Al3Zr (I4/mmm), Al vacancy, D023 structure
functional: RPBE
remark: the same calculation in r2SCAN missed its lab check on diffusion in compounds
effective E_f of the defect in stoichiometric material at 300 °C: 1.39 eV